Calculated properties

r2SCAN gives stannite-type CoCu2S4Si (at 300 K) a lattice thermal conductivity of 9.4 W/(m·K), an isotopically pure lattice thermal conductivity of 9.5 W/(m·K), a lattice thermal conductivity κ$_L$ for 100 nm grains of 3.9 W/(m·K), a lattice thermal diffusivity α$_L$ of 4.6 mm²/s, a constant-volume volumetric heat capacity ρc_v of 2.06 MJ/(m³ K) and a specific-heat-weighted anharmonic phonon linewidth in percent of frequency of 2.0.

r2SCAN gives HfO$_2$ (Pmn2$_1$) (T = 300 K) a lattice thermal conductivity of 13 W/(m·K), an isotopically pure lattice thermal conductivity of 13 W/(m·K), a lattice thermal conductivity κ$_L$ for 100 nm grains of 7.7 W/(m·K), a lattice thermal diffusivity α$_L$ of 4.7 mm²/s, a constant-volume volumetric heat capacity ρc_v of 2.81 MJ/(m³ K) and a specific-heat-weighted anharmonic phonon linewidth in percent of frequency of 2.0. Experimentally, HfO2 (phase not stated) has a thermal conductivity of 1.67 W/(m K) (311 K).

r2SCAN+rVV10 predicts that VSe$_3$ (P2$_1$/m) (T = 600 K) has an a-axis phonon thermal conductivity κ$_{ph}$ of 0.46 W/(m·K), a κ$_L$,b of 3.9 W/(m·K) and a κ$_L$ along c of 0.59 W/(m·K).

r2SCAN+U predicts that MnTi2SbO8 (Cmmm) (at 300 K) has an a-axis phonon thermal conductivity κ$_{ph}$ of 10 W/(m·K), a κ$_L$,b of 9.1 W/(m·K) and a κ$_L$ along c of 12 W/(m·K).

r2SCAN+rVV10 predicts that CrPSe$_4$ (C2/m) (T = 600 K) has a lattice thermal conductivity of 2.2 W/(m·K), an isotopically pure lattice thermal conductivity of 2.3 W/(m·K), a lattice thermal conductivity κ$_L$ for 100 nm grains of 1.6 W/(m·K), a lattice thermal diffusivity α$_L$ of 1.3 mm²/s, a constant-volume volumetric heat capacity ρc_v of 1.72 MJ/(m³ K) and a specific-heat-weighted anharmonic phonon linewidth in percent of frequency of 2.2.

r2SCAN predicts that MnInAlS$_4$ (I$\bar{4}$) (T = 600 K) has an a-axis phonon thermal conductivity κ$_{ph}$ of 3.4 W/(m·K), a κ$_L$,b of 3.4 W/(m·K) and a κ$_L$ along c of 3.8 W/(m·K).

r2SCAN+U gives orthorhombic HoFeO$_3$ (T = 300 K) an a-axis phonon thermal conductivity κ$_{ph}$ of 5.4 W/(m·K), a κ$_L$,b of 5.1 W/(m·K) and a κ$_L$ along c of 5.7 W/(m·K).

r2SCAN gives Mg$_6$ZrS$_8$ (Fm$\bar{3}$m) (T = 300 K) a lattice thermal conductivity of 3.6 W/(m·K), an isotopically pure lattice thermal conductivity of 3.6 W/(m·K), a lattice thermal conductivity κ$_L$ for 100 nm grains of 2.7 W/(m·K), a lattice thermal diffusivity α$_L$ of 1.8 mm²/s, a constant-volume volumetric heat capacity ρc_v of 1.97 MJ/(m³ K) and a specific-heat-weighted anharmonic phonon linewidth in percent of frequency of 2.3.

r2SCAN+U predicts that SrV$_2$F$_6$ (P$\bar{3}$1m) (T = 300 K) has an a-axis phonon thermal conductivity κ$_{ph}$ of 3.7 W/(m·K), a κ$_L$,b of 3.7 W/(m·K) and a κ$_L$ along c of 3.9 W/(m·K).

r2SCAN predicts that half-Heusler YPdBi (F-43m) (at 300 K) has a lattice thermal conductivity of 6.1 W/(m·K), an isotopically pure lattice thermal conductivity of 6.1 W/(m·K), a lattice thermal conductivity κ$_L$ for 100 nm grains of 3.7 W/(m·K), a lattice thermal diffusivity α$_L$ of 3.7 mm²/s, a constant-volume volumetric heat capacity ρc_v of 1.62 MJ/(m³ K) and a specific-heat-weighted anharmonic phonon linewidth in percent of frequency of 0.80.

r2SCAN predicts that BiPtSbO6 (P-31c) (at 600 K) has a lattice thermal conductivity of 3.8 W/(m·K), an isotopically pure lattice thermal conductivity of 3.9 W/(m·K), a lattice thermal conductivity κ$_L$ for 100 nm grains of 3.1 W/(m·K), a lattice thermal diffusivity α$_L$ of 1.3 mm²/s, a constant-volume volumetric heat capacity ρc_v of 2.87 MJ/(m³ K) and a specific-heat-weighted anharmonic phonon linewidth in percent of frequency of 2.2.

r2SCAN+U gives Ba$_2$La$_2$Mn$_4$O$_{11}$ (Cmmm) (T = 600 K) a lattice thermal conductivity of 2.3 W/(m·K), an isotopically pure lattice thermal conductivity of 2.3 W/(m·K), a lattice thermal conductivity κ$_L$ for 100 nm grains of 2.0 W/(m·K), a lattice thermal diffusivity α$_L$ of 0.77 mm²/s, a constant-volume volumetric heat capacity ρc_v of 3.03 MJ/(m³ K) and a specific-heat-weighted anharmonic phonon linewidth in percent of frequency of 5.6.

r2SCAN+rVV10 gives Cu$_2$InGaTe$_2$Se$_2$ (C2) (T = 300 K) a lattice thermal conductivity of 5.7 W/(m·K), an isotopically pure lattice thermal conductivity of 5.8 W/(m·K), a lattice thermal conductivity κ$_L$ for 100 nm grains of 2.7 W/(m·K), a lattice thermal diffusivity α$_L$ of 3.7 mm²/s, a constant-volume volumetric heat capacity ρc_v of 1.56 MJ/(m³ K) and a specific-heat-weighted anharmonic phonon linewidth in percent of frequency of 2.1.

r2SCAN predicts that Ba2AlTaO6 (R-3m) (at 600 K) has an a-axis phonon thermal conductivity κ$_{ph}$ of 2.5 W/(m·K), a κ$_L$,b of 2.5 W/(m·K) and a κ$_L$ along c of 3.1 W/(m·K).

r2SCAN+rVV10 gives MgAl2Te4 (I-4) (at 600 K) a lattice thermal conductivity of 2.4 W/(m·K), an isotopically pure lattice thermal conductivity of 2.4 W/(m·K), a lattice thermal conductivity κ$_L$ for 100 nm grains of 1.7 W/(m·K), a lattice thermal diffusivity α$_L$ of 1.9 mm²/s, a constant-volume volumetric heat capacity ρc_v of 1.26 MJ/(m³ K) and a specific-heat-weighted anharmonic phonon linewidth in percent of frequency of 2.0.

r2SCAN predicts that B$_6$C (R$\bar{3}$m) (T = 300 K) has an a-axis phonon thermal conductivity κ$_{ph}$ of 150 W/(m·K), a κ$_L$,b of 150 W/(m·K) and a κ$_L$ along c of 99 W/(m·K).